compound, space group, system, functional, remark, result
LiPS2, "C2/m, No. 12", in the LiVS2 lattice, DFT (PBEsol), -, calculated band gap 0.45 eV
WTiS2Se2, "P-6m2, No. 187", -, GFN1-xTB (tight binding), without LO-TO splitting, highest zone-center phonon 435 cm⁻¹